DFT results

At the r2SCAN+rVV10 level, Ca3La2Sn3 (P6_3/mcm) shows a net magnetic moment μ of 0.00 μB per atom.
At the r2SCAN+U level, beryllium chromate (BeCrO4) (Cc) shows an atomic volume of 15.2 Å3/atom.
According to GGA-PBE, YInS2 (R-3m) has an atomic volume of 26.0 Å3/atom.
According to r²SCAN, BaFe2Te2Se (Amm2) has a D_calc of 5.46 g/cm^3 and a cohesive energy (E_coh) of 3.95 eV per atom.
At the GW (G0W0 from r2SCAN) level, Al2SiCN2 (P6_3mc) shows a calculated electronic band gap of 5.09 eV.
At the HSE06 level, KSmO2 (R-3m) shows a D_calc of 5.37 g/cm^3 and an energy above the convex hull of competing phases of -119 meV atom⁻¹. Experimentally, it has a density of 5.43 g/cm³ (α-NaFeO2 type, powder, directly measured, not X-ray density).
At the r²SCAN level, Ba3Cr3N8 (P3m1) shows a D_calc of 5.42 g/cm^3, an energy above the convex hull of competing phases of 239 meV atom⁻¹, a cohesive energy (E_coh) of 4.55 eV per atom and an electronic DOS g(EF) of 0.41 per eV per atom.
According to GGA-PBE, CsPb (C2/c) has a D_calc of 5.28 g/cm^3, an energy above the convex hull of competing phases of 9 meV atom⁻¹ and a cohesive energy (E_coh) of 2.08 eV per atom.
According to r²SCAN, K5Mo3Re8O31 (Amm2) has an E_form of -1.93 eV per atom.
According to GGA-PBE, Eu2PI2 (P-3m1) has a D_calc of 5.19 g/cm^3, an energy above the convex hull of competing phases of 4 meV atom⁻¹, a cohesive energy (E_coh) of 3.46 eV per atom and an electronic DOS g(EF) of 1.43 per eV per atom.
At the r²SCAN level, HfTi2Cr3Ge3 (Pnma) shows a net magnetic moment μ of 0.00 μB per atom.
At the r²SCAN level, Ti3TaC4 (Pm-3m) shows an E_form of -0.96 eV per atom.
At the r²SCAN level, LiVMoO4 (Imma) shows a maximum local magnetic moment of 1.30 μB, a μ_0M_s of 0.00 T and a FM stabilisation energy against the most favourable competing order of -80 meV per magnetic atom.
At the r2SCAN+U+rVV10 level, RbBaCrF5 (I4/mmm) shows an E_form of -3.31 eV per atom.
According to r²SCAN, V2WPN (Cmcm) has a D_calc of 9.49 g/cm^3, an energy above the convex hull of competing phases of 210 meV atom⁻¹, a cohesive energy (E_coh) of 5.80 eV per atom and an electronic DOS g(EF) of 0.77 per eV per atom.
At the r²SCAN level, ScIO5 (P-1) shows a calculated electronic band gap of 2.37 eV.
According to r2SCAN+rVV10, Li6Co3I14 (P-1) has a D_calc of 4.92 g/cm^3 and a cohesive energy (E_coh) of 2.72 eV per atom.
According to r²SCAN, BaSc2Se4 (Cmcm) has a calculated electronic band gap of 0.94 eV.
According to r2SCAN+rVV10, CH4O2Se (P-1) has a calculated minimum direct band gap of 4.25 eV.
According to r2SCAN+D4, ZnSeO3·H2O (Ama2) has an E_form of -1.16 eV per atom. When ZnSeO3(H2O) (P21/c) is measured, the formation enthalpy is -943.9 kJ/mol (298 K, approximate, derived from dissolution enthalpy, acid solution calorimetry).
According to r2SCAN+D4, (P4N4Br8)(Br2)2 (P-1) has a calculated electronic band gap of 2.48 eV.
At the r²SCAN level, Cu2SnBr6 (P-1) shows a high-frequency dielectric constant ε∞ (r2SCAN) of 8.16.
According to r2SCAN+rVV10, KBaMg3As3 (P3m1) has a net magnetic moment μ of 0.00 μB per atom.
At the r2SCAN+rVV10 level, AuTeBr7 (P-1) shows a D_calc of 4.88 g/cm^3, an energy above the convex hull of competing phases of 17 meV atom⁻¹ and a cohesive energy (E_coh) of 2.14 eV per atom.